crystal; case; theory; Ge–Ge distance for the bond formed in the reaction, in the product [Å]; bond distance of the new H-Ge bond in the product state [Å]
clean germanium (001) surface with a 2×1 reconstruction; reaction GeH3SiH3(g) → GeH2SiH3* + H* (dissociative adsorption) at the two atoms of one dimer (bare Ge and bare Ge), 2.56 nm² supercell; r2SCAN+rVV10; 2.42; 1.54